Calculated properties

crystal  space group  case  theory  vacuum work function [eV]  observed
tantalum silicide (TaSi$_2$)  Fddd  (001) surface plane, 6.5-Å-thick slab  PBE  4.2  TaSi2 (P6222): work function 4.71 eV (298 K)
yttrium phosphide (YP)  Fm$\bar{3}$m  (001) surface plane, 16.8-Å-thick slab  PBE  4.1  -
TaN  -  (10-10) film, about 8 Å thick, with W for the outermost Ta  PBE  4.5  -
(11$\bar{2}$0) ordered Ta$_{0.5}$Nb$_{0.5}$C surface  P$\bar{6}$m2  6.2-Å-thick slab  PW91  4.2  -
rock-salt TiN  Fm-3m  (001) surface, 8.4 Å film  vdW-DF  2.7  TiN (Fm-3m): work function 3.75 eV
RuPt intermetallic  Pmn2$_1$  (100) surface plane, 8.2-Å-thick slab  PBEsol  5.0  -
zirconium tantalum iridium silicide (ZrTaIr$_2$Si$_2$)  Pmn2$_1$  (100) surface plane, 5.8-Å-thick slab  PBEsol  4.6  -
FeB-type TiSi  Pnma  (100) surface, 9.7 Å film  LDA  2.9  -
(110) Heusler Ni$_2$MnSn surface  -  4.2-Å-thick slab  r2SCAN  4.5  -
tantalum tungsten carbide (TaWC)  P3m1  (11$\bar{2}$0) surface plane, 7.7-Å-thick slab  r2SCAN  3.9  -
hafnium tantalum telluride (HfTaTe$_4$)  P2/m  two-dimensional (2D) nanosheet, number of layers: 3  r2SCAN+rVV10  4.6  -
(100) C49 TiSi$_2$ surface  -  5.3-Å-thick slab  r2SCAN  4.3  TiSi2 (Fddd): work function 4.1 eV